Computed values

At the r2SCAN level, a Zn atom (bonded to 5 O at 1.92 to 2.33 Å) in a-InGaZnO₄ at a low density of 5.53 g/cm³ (quenched, defect-free, sample ID 2) (remark: such values missed their lab check; a learned potential made the glass) shows a ⁶⁷Zn C_Q of 17.5 MHz and a ηQ of 0.67.